| compound | symmetry | case | theory | remark | result |
|---|---|---|---|---|---|
| CeMg2H7 | P41212 | - | r2SCAN and PBEsol+U | - | frequency ω of the strongest infrared-active mode 711 cm⁻¹; infrared intensity I<sub>IR</sub> of the strongest IR-active phonon 4849 km/mol; infrared intensity sum 24795 km/mol; maximum polar-mode LO frequency ω<sub>LO</sub> 1333 cm⁻¹ |
| MnCu<sub>3</sub> | I4/mmm | - | r2SCAN with spin–orbit coupling | - | Mn orbital magnetic moment (spin quantization axis along c) 0.011 μB; orbital moment per Mn atom (M ∥ a) 0.011 μB |
| CaGeSiO5 | C2/c | Al on Ge's site, in the growth that favours it most | r2SCAN with HSE06 band edges | further charges may be stable | formation energy with the Fermi level at midgap 0.15 eV |
| AgFeLa2N | P4/mmm, tetragonal | - | r2SCAN with spin–orbit coupling | - | orbital moment per Fe atom (M ∥ a) 0.037 μB |